Simulation summary

Formula, Symmetry, Case, Functional, Remark, Result
a-In–Ga–Zn–O with cation ratio In:Ga:Zn = 5:1:3, -, "O atom (bonded to 2 In and 2 Zn; 3.92 Å from the defect) at interstitial H (charge -1; as H on metal; nearest metals Zn at 1.7 Å, In at 1.9 Å, Zn at 2.6 Å, In at 3.2 Å and In at 3.3 Å)", r2SCAN, such values missed their lab check; a learned potential made the glass; usually not the lowest form at this charge; includes a lasting rearrangement of the glass, electric quadrupole coupling constant C_Q of the O-17 nucleus -2.14 MHz; ηQ 0.78
[Mn(C₆H₅N₃)(H₂O)₅]²⁺(aq) ⇌ [Mn(C₆H₄N₃)(H₂O)₅]⁺(aq) + H⁺(aq), -, "ligand, in any protonation state: benzotriazole", PBE0-D3(BJ)/SMD//B3LYP-D4 with no outer waters and a literature proton hydration energy, the same calculation in ωB97M-V/SMD missed its lab check; the method's mean absolute error on like measurements is 4.1 log units; a structure keeps a stray imaginary mode, negative base-10 logarithm of the acid dissociation constant at 25 °C 6.7
Hf(HCl)NCl* → HfNCl* + HCl* on Hf/N-terminated HfN(100), -, -, RPBE//rev-vdW-DF2, freeing the products takes more than this barrier; a reactant or product has no intact minimum, activation energy (Ea) relative to the adsorbed reactant state 0.17 eV
amorphous SiO₂ with 4.1 OH/nm², -, "band of the C-C stretch of CH3 bonded to C (mixed with the N-C stretch of CH3 bonded to N; the higher in wavenumber of 2 such; one mode per cell) at the reacting site before the step (O)2Hf(NEtMe)2* + H2O → (O)2Hf(NEtMe)(OH)* + HNEtMe (earlier: Hf(NEtMe)4 binds at O-H and loses NEtMe as HNEtMe, then the grafted group loses NEtMe as HNEtMe to another O-H), cell area 1.5 nm²", r2SCAN+rVV10, "one small patch, and a learned potential made the glass", mean internuclear distance r of the bonds taking part in the stretch 1.519 Å; Cartesian interatomic force constant along the bond 19.1 eV/Å²; fraction of the band's vibrational character from the assigned motion 46 %
"clean, distorted cubic TaN(100) surface", -, "Ti atom (bonded to 4 O, and to N of the surface) of intact adsorbed Ti(OiPr)4, surface coverage 0.65 nm⁻²", r2SCAN on r2SCAN+rVV10 geometries, "the thin slab distorts; the surface is metastable, as it has a lower form", "net Bader charge of the titanium atom in the ground state 1.78 e; net Bader charge of the core-ionized titanium atom, core-hole charge included 1.44 e; Bader electron gain ΔN of the adsorbate in response to core ionization (overestimates the transferred charge) 1.24"
Si vacancy defect near the (001) Si/Si₄O₅N₂ interface, -, 1.0 Å from interface 1 on the Si side, HISS, one site in one model; shallow levels aren't counted, "stable defect charge at EF − EV = 0, with EV that of Si 1 e; stable charge q with the Fermi energy at the bottom of the Si conduction band 0.00 e"
wurtzite GaN, P63mc, "Zn on Ga's site next to a vacancy of Ga, charge -1, spin 3/2, about C1 symmetry, nucleus: N with 3 Ga at 1.93 Å, 3.54 Å from the atom with the most spin", r2SCAN on HSE06 geometries, in a test radical the isotropic part was over 25% off the all-electron value, ¹⁴N Fermi contact hyperfine constant 18.8 MHz; ¹⁴N anisotropic hyperfine constant b (A∥ = a + 2b) 11.5 MHz
pristine tantalum (110) substrate, -, "O atom (in CO; bonded to C, and to 2 Ta of the surface) of the adsorbed product of the step Mo(CO)6 → Mo(CO)5* + CO*, surface coverage 0.81 nm⁻²", PBEsol ΔSCF on r2SCAN+rVV10 geometries, not checked against measurements; the product may have lower forms, O 1s XPS chemical shift (work function of the adsorbate-free surface added) from O bound to C in gas-phase molybdenum hexacarbonyl -3.06 eV
BN (boron nitride), -, "struck B lattice atom, hexagonal BN structure, atom with 3 N neighbours, 192 atoms at 0 K, lattice from r2SCAN+rVV10, recoil direction [1 -0.49 -0.51 -0.02] (31° from a bond), passing 0.1 Å from the B atom 2.5 Å along the path, one run with a 67.5 eV recoil", r2SCAN molecular dynamics, -, displacement of the primary knock-on atom from its lattice site at 2.28 fs 0.75 Å; displacement of the primary knock-on atom from its lattice site at 2.97 fs 0.95 Å; displacement of the primary knock-on atom from its lattice site at 4.51 fs 1.35 Å; displacement of the primary knock-on atom from its lattice site at 7.01 fs 1.91 Å; displacement of the primary knock-on atom from its lattice site at 10.26 fs 2.14 Å; displacement of the primary knock-on atom from its lattice site at 15.11 fs 2.01 Å
zinc-blende indium monophosphide, F-43m, "Au atom occupying an In lattice site (Au_In), charge +1, spin 3/2, about Td symmetry, nucleus: P with 4 In at 2.56 to 2.57 Å, 6.42 Å from the atom with the most spin, mean of 12 alike", r2SCAN on HSE06 geometries, the ground state is unsure; the isotropic part lacks core polarization, isotropic ³¹P hyperfine coupling constant 9.73 MHz; axial hyperfine parameter b of phosphorus-31 (with A∥ = a + 2b) 4.46 MHz
Ti(NH)I₃* + H* → Ti(NH)I₂* + HI* on TiN(100) (N/Ti termination), -, -, harmonic transition-state theory on rev-vdW-DF2, "this method missed its lab check on barriers; the path's real top is probably higher; only an estimate, as no saddle converged", "log10 of the forward rate constant in s⁻¹ at 300 °C, per site at unit coverages -0.4"
4H-SiC(000-1)–H (one H per topmost C) after Cl substitution at 12.2 sites per nm², -, "removal of one surface atom as SiCl(g), 0.98 nm² surface cell", RPBE//r2SCAN+rVV10, "not checked against measurements; a rebuilt layer, which a real surface needn't reach; an upper bound; on the hexagonally stacked one of this polytype's two terraces", "ΔE_rem (minimum over sites found, any ligands supplied by the surface) 4.59 eV"